DFT results

AuBiPbS₃ (space group R3m, #160) / HSE06 with spin-orbit coupling / share of the conduction edge's spins on one axis in HSE06 50 % / spin splitting at the conduction edge in HSE06 3 meV / band gap with spin-orbit coupling in HSE06 0.72 eV / spin splitting at the valence edge in HSE06 78 meV / linear coefficient of the conduction edge's spin splitting in HSE06 0.28 eV Å / overall share of the conduction edge's spins on one axis in HSE06 50 %